Calculated properties

formula; theory; remark; result
hexagonal YSF(0001) covered by cubic Ag(100), fit 4; r2SCAN+rVV10; this method failed a lab check: work of separation; work of separation W_sep 0.418 J/m2
tetragonal MgAs4(101) covered by hexagonal YGa2(10-11); r2SCAN+rVV10; this method failed a lab check: work of separation; work of separation W_sep 1.21 J/m2
TaSi3 on amorphous Al2O3; r²SCAN; "a learned potential made the glass; this method failed a lab check: effective work function on HfO₂"; eWF 4.15 eV
Re(0001) on Ga2O3(0001) (corundum structure); r2SCAN+rVV10; -; interfacial separation 2.15 Å